Computed values

| compound | symmetry | case | functional | result |
|---|---|---|---|---|
| InGaAs₂ | P3m1 | (10-10) in-plane biaxial strain of +2.4%, no out-of-plane cell relaxation | DFT-PBEsol | energy difference ΔE with respect to the unstrained lattice 12.21 meV per atom; direction-averaged in-plane stress σip (positive for tension) 3.143 GPa |
| K2TlPO4 | Imm2 | +0.75% biaxial strain in the (001) plane | DFT-PBEsol | energy difference ΔE with respect to the unstrained lattice 0.241 meV per atom; direction-averaged in-plane stress σip (positive for tension) 0.541 GPa |
| Ba₂Nb₅O₉ | P4/mmm | (100) in-plane biaxial strain of +2.25%, no out-of-plane cell relaxation | SevenNet-l3i5 (machine-learned potential) | energy difference ΔE with respect to the unstrained lattice 16.00 meV per atom; direction-averaged in-plane stress σip (positive for tension) 7.718 GPa |
| Ag2ZnSnS3Te | Cm | +4.5% shear strain between [100] and [010] | MACE-MPA-0 (machine-learned potential) | energy difference ΔE with respect to the unstrained lattice 1.013 meV per atom; shearing stress 0.283 GPa |